DFT results

| crystal | space group | case | functional | remark | result |
|---|---|---|---|---|---|
| tetragonal CuAl (110) | P4/mmm | 4.1-Å-thick slab | revPBE | - | N(E) within ~0.2 eV of EF 0.406 states/eV per atom |
| hexagonal MoC (101̄0) | P6₃/mmc | 5.0-Å-thick slab | GGA-PBEsol | - | average nearest-neighbor distance 2.091 Å; z_max − z_min of the slab's atomic positions 3.692 Å; shortest interatomic contact 2.078 Å |
| trigonal SnSi₃ (101̄0) | P3̄m1 | 3.5 Å layer with hydrogen surface passivation | revTPSS | - | conduction band minimum below the vacuum level 3.54 eV |
| monoclinic ZrTiSi₂ (010) | P2₁/m | 7.4-Å-thick slab | GGA-PBE | - | WF 3.72 eV |
| monoclinic Al₂HfMoO₈ | Cm | - | r2SCAN meta-GGA | doubtful | harmonic mean of the directional hole effective masses 8.545 mₑ |
| orthorhombic Li₂CaNb₂O₇ | Cmcm | - | MACE-MPA-0+D3(BJ) (machine-learned potential) | - | heat of formation -2.81 eV atom⁻¹ |
| orthorhombic GeSiO₄ | Cmmm | - | GGA-PBE | - | heat of formation -2.07 eV atom⁻¹ |
| rhombohedral Mg₂TiGeO₆ | R3 | neutral antisite Mg on the Ge sublattice (Mg_Ge), 40 atoms per supercell, pure elements as reference | DFT-LDA | doubtful: it includes the strain energy of another functional's geometry | defect formation enthalpy ΔHf 2.53 eV |
| SnGeSe2 | Pmc21 | sheet, 2 layers | SCAN | doubtful | conduction band minimum below the vacuum level 4.00 eV |
| KRb2Bi | F-43m | - | GGA-PBE | - | volume 45.3 Å³/atom |
| orthorhombic Ge₂N₂O (110) | Cmc2₁ | 9.8-Å-thick slab | vdW-DF-cx | - | ionisation energy 6.53 eV |
| Nb2VSn | Ama2 | - | PET-MAD-S 1.6 (machine-learned potential) | - | polycrystalline shear wave velocity 2.437 km/s; elastic Debye temperature θD 313.8 K |
| hexagonal WMoS₂Se₂ | P6̄m2 | neutral antisite Mo on the S sublattice (Mo_S), 24 atoms per supercell, pure elements as reference | MACE-MPA-0 (machine-learned potential) | doubtful: it includes the strain energy of another functional's geometry | defect formation enthalpy ΔHf 4.67 eV |
| tetragonal RhAl₃ (110) | P4/mmm | 8.1-Å-thick slab | GGA-PBE | - | surface energy 1.45 J/m^2 |
| monoclinic In₂Ga₂As₃Sb (010) | Cm | 4.2-Å-thick slab | GGA-PBEsol | - | conduction band minimum below the vacuum level 3.70 eV |
| Zn2SSe | P-4m2 | neutral Se-on-S antisite, under -0.8% of biaxial strain in the (001) plane, 32-atom cell, from the pure elements | MACE-MPA-0 (machine-learned potential) | - | defect formation enthalpy ΔHf 0.23 eV |